Calculated properties

Compound, Space group, Method, Atomic volume [A^3/atom]
Ba4TiSn3Si12O36, P312, r2SCAN, 13.8